First-principles data

- gas-phase reaction Hf(NMe2)3(dmp) → Hf(NMe2)3 + dmp, dmp: 3-dimethylaminopropyl: PBE0-D3(BJ) (remark: not checked against measurements) bond dissociation enthalpy, ΔH_298 345.7 kJ/mol, ΔS_rxn at 298 K and 1 bar 233 J/(mol K)
- gas-phase reaction e + NbF5(NH3) → NbF4(NH3) + F⁺ + 2e: PBE0-D3(BJ)//ωB97X-D3(BJ) (remark: not checked against measurements) thermodynamic threshold (T = 0 K) 22.75 eV